When a missing Se atom in Ag2SnTe2Se in Cmc21, No. 36 is calculated with r²SCAN+rVV10 with HSE06 band edges, the number of unpaired electrons in the 0 charge state is 0.00, the number of unpaired electrons in the -1 charge state is 1 and the number of unpaired electrons in the -2 charge state is 0.00.